{"formula": "strontium calcium chromium fluoride SrCaCrF7", "sg": "Pnma, no. 62", "case": "(100)-oriented surface, outermost layer F, subsurface CaF4, from the bulk band edges", "xc": "r2SCAN+U", "IP [eV]": 7.37}
{"formula": "Ti(Te0.738Se0.262)2", "sg": "P-3m1, no. 164", "case": "random alloy", "xc": "r2SCAN+rVV10", "mean nearest-neighbor Ti–Te bond distance [Å]": 2.77, "mean nearest-neighbor Ti–Se bond distance [Å]": 2.55}